{"formula": "amorphous SiOₓ with x = 1.75 (modelled as Si40O70)", "case": "reaction Si-O + NH3 → Si-NH2 + H-O of one molecule with one Si-O bond, at one 1.63 Å bond picked for a low product, with the attacked Si bonded to 4 O, and the leaving O to 2 Si at an angle of 139° to the bond, at the transition state", "xc": "r²SCAN+rVV10", "remark": "the glass is a bond-switching model", "imaginary frequency ω_i of the unstable mode in an otherwise rigid glass [1/cm]": 124, "interatomic distance from the attacked Si center to the leaving-group O [angstrom]": 2.51, "internuclear distance r between the attacked silicon and the nitrogen of the attacking molecule [angstrom]": 1.83, "separation between the incoming molecule's N and the transferred H [angstrom]": 1.05, "distance of the transferred hydrogen atom from the leaving oxygen atom [angstrom]": 1.69}
{"formula": "BPSG with an atomic ratio B:P:Si = 3:2:14 (modeled as Si28B6P4O75)", "case": "reaction B-O + H2 → B-H + H-O of one molecule with one B-O bond, at one 1.37 Å bond picked for a low transition state, with the attacked B bonded to 3 O, and the leaving O to 1 B and 1 Si at an angle of 129° to the bond, at the transition state", "xc": "r²SCAN+rVV10", "remark": "the glass is a bond-switching model; the highest of 2 saddles", "imaginary frequency ω_i of the unstable mode in an otherwise rigid glass [1/cm]": 1349, "interatomic distance from the attacked B center to the leaving-group O [angstrom]": 1.56, "B–H attack distance (target atom to the attacking atom of the molecule) [angstrom]": 1.36, "distance between the attacking H of the molecule and the transferred H [angstrom]": 1.05, "distance of the transferred hydrogen atom from the leaving oxygen atom [angstrom]": 1.26}